Simulation summary

With HSE, we obtain for a substitutional Tc impurity at the Al site in wurtzite AlN (charge +1, spin 1/2, about Cs symmetry, nucleus: Tc with 4 N at 1.90 to 2.07 Å, part of the defect and with the most spin) (remark: not checked against measurements) an e²qQ/h of ⁹⁹Tc of -45.1 MHz and an EFG asymmetry parameter η of 0.11.

Calculations on a substitutional Tc impurity at the Hf site in monoclinic HfO2 (charge -1, spin 1, about C1 symmetry, nucleus: Tc with 6 O at 2.00 to 2.23 Å, part of the defect and with the most spin) with r2SCAN on HSE06 geometries (remark: not checked against measurements) yield an e²qQ/h of ⁹⁹Tc of -54.1 MHz.